| crystal | symmetry | theory | remark | cell volume per atom [Å3/atom] |
|---|---|---|---|---|
| WMoRu$_{5}$Cu | Amm2, #38 | r²SCAN | - | 13.8 |
| In$_{2}$BBi$_{3}$ | Cm, #8 | HSE06 | - | 26.1 |
| Hf$_{2}$LiIn | P4/mmm, #123 | LDA | - | 18.4 |
| ordered Zr$_{0.25}$Ti$_{0.75}$Si | Cm, #8 | GGA-PBEsol | doubtful: it relaxed to a cell whose proportions differ from the given one's by over 8% | 15.3 |